{"formula": "Y3AlP4", "sg": "Pm-3m", "xc": "PET-MAD-S 1.6 (machine-learned potential)", "bulk modulus [GPa]": 80}
{"formula": "PbSb", "sg": "Fm-3m", "case": "lattice fixed to that of PbBi", "xc": "PET-OMat-S (machine-learned potential)", "bulk modulus [GPa]": 37}
{"formula": "ordered Al0.5Ga0.5As", "sg": "P4/mmm", "xc": "r²SCAN", "bulk modulus [GPa]": 86}
{"formula": "Fe3Ag3Se4", "sg": "Cm", "xc": "PET-OMat-S (machine-learned potential)", "bulk modulus [GPa]": 49}
{"formula": "Co3Pd2Ni3", "sg": "Pm", "xc": "EAM (force field)", "bulk modulus [GPa]": 160}
{"formula": "ordered Ge0.25Si0.75O2", "sg": "Immm", "xc": "PBE", "bulk modulus [GPa]": 250}
{"formula": "pyrite-type RuS2", "xc": "PBE", "bulk modulus [GPa]": 173}
{"formula": "ZrWC2", "sg": "P-6m2", "xc": "PET-OMat-S (machine-learned potential)", "bulk modulus [GPa]": 261}
{"formula": "ZnHgS2", "sg": "P3m1", "xc": "Stillinger-Weber (force field)", "bulk modulus [GPa]": 87}
{"formula": "Ba2HfZrN4", "sg": "P4mm", "xc": "MACE-MPA-0 (machine-learned potential)", "bulk modulus [GPa]": 107}
{"formula": "SnGe3Si2N8", "sg": "C2", "xc": "PET-MAD-S 1.6 (machine-learned potential)", "bulk modulus [GPa]": 213}
{"formula": "KLaTi2O6", "sg": "Fm-3m", "xc": "MACE-MPA-0 (machine-learned potential)", "bulk modulus [GPa]": 182}